Calculations on monoclinic MgCu₂SiS₃Te [Cm, no. 8] with DFT (LDA) yield a formation energy from the elements of -0.6 eV/atom.